formula; case; functional; Ge Hirshfeld charge [e]; q_Hirsh(N(SiMe₃)₂) [e]; Hirshfeld partial charge of the OH fragment [e]
gaseous Ge(hmds)(OH); name: (bis(trimethylsilyl)amido)(hydroxo)germanium; ωB97X-D3(BJ); 0.34; -0.18; -0.16